Calculated properties

Within r2SCAN meta-GGA, In2Ga2BAs5 in R3m ((0001) in-plane biaxial strain of -3%) is found to have a mean density of states in a window of roughly ±0.2 eV centred on EF of 0.028 states/eV per atom, a strain energy of 19.71 meV per atom and an average in-plane normal stress (+ tensile, − compressive) of -4.713 GPa.
Ti2Ru6C in Fm-3m was studied in LAK, where its R(589 nm) equals 60.36 %, its refractive index at 589 nm equals 6.069, its imaginary part of the refractive index at 589 nm equals 3.357, its refractive index at 193 nm equals 1.374 and its imaginary part of the refractive index at 193 nm equals 2.384.
Within r2SCAN meta-GGA, intermetallic V2Pd in Cmcm is found to have a formation enthalpy of -0.13 eV/atom.
Within r²SCAN+rVV10, β-silicon nitride (uniaxial strain ∥ [0001]: -0.8%) is found to have a reciprocal of the direction-averaged inverse hole effective mass of 1.027 m₀, a strain energy of 1.091 meV per atom and a tension-positive uniaxial stress of -4.240 GPa.
Within MACE-MPA-0 (machine-learned potential), intermetallic V3W5 in Im-3m (uniaxial strain ∥ [111]: -1.2%) is found to have a volume of 15.1 Å³ per atom.
Within DFT (PBEsol), MoCo3Si2 in P4/mmm (on the lattice of MoRu3Si2) is found to have a mean density of states in a window of roughly ±0.2 eV centred on EF of 0.647 states/eV per atom, a spin polarization around the Fermi energy of 29.03 %, a Hill-averaged shear modulus GH of 49.72 GPa, a Young's modulus (Voigt–Reuss–Hill average) of 129.5 GPa, a second-order elastic constant C11 of 170.5 GPa and a second-order elastic constant C12 of 71.26 GPa.
Ti3ZrBi2P2 in P-6m2 was studied in r²SCAN+SOC, where its computed band-gap energy equals 0.00 eV.
Within DFT (PBEsol), SrGa2P2 in P63/mmc is found to have a Hill-averaged shear modulus GH of 46.47 GPa, a Young's modulus (Voigt–Reuss–Hill average) of 112.9 GPa, a second-order elastic constant C11 of 129.6 GPa, a second-order elastic constant C12 of 37.46 GPa, a second-order elastic constant C13 of 33.78 GPa and a second-order elastic constant C33 of 124.8 GPa.
Within r²SCAN+rVV10, magnesium cerium palladium phosphide (MgCePd2P2) in P-3m1 (in the unit cell of MgCeNi2P2) (remark: doubtful: the gap is so narrow that the bands may be crossed or inverted) is found to have a computed band-gap energy of 0.12 eV.
Hg3CdS2Se2 in Cmm2 was studied in r2SCAN meta-GGA, where its crystal density equals 7.015 g/cm^3, its average nearest-neighbor distance equals 2.592 angstrom, its a-axis lattice constant equals 8.548 angstrom, its lattice constant b equals 8.556 angstrom, its c-axis lattice parameter equals 6.060 angstrom and its ⟨dNN⟩ (Cd site, 4-fold coordination) equals 2.606 angstrom.
Mg2Ge3ZnS6 in P2/m was studied in BLYP (remark: doubtful: it includes the strain energy of another functional's geometry), where its formation enthalpy equals -0.61 eV/atom.
Within DFT (PBEsol), yttrium scandium indium nitride (YSc2InN4) in P2/m is found to have an a-axis lattice constant of 5.623 angstrom, a lattice constant b of 3.275 angstrom, a c-axis lattice parameter of 5.692 angstrom, a crystal density of 5.890 g/cm^3, an average nearest-neighbor distance of 2.274 angstrom and an angle between the a and c axes of the conventional cell of 109.9 °.
Within r2SCAN meta-GGA, cubic Laves phase LaFe2 is found to have a formation enthalpy of 0.22 eV/atom.
hafnium tantalum vanadium carbide (HfTaV2C4) in C2/m (uniaxial strain ∥ [100]: +4.5%) was studied in r2SCAN meta-GGA, where its volume equals 10.6 Å³ per atom.
Ti5TaCo6 in Cmmm was studied in EAM (force field), where its minimum optical phonon frequency ω_min at the Γ point (imaginary modes negative) equals 13.70 cm⁻¹.
Cs6GaBAs4 in C2 was studied in DFT (PBEsol), where its formation enthalpy equals -0.37 eV/atom.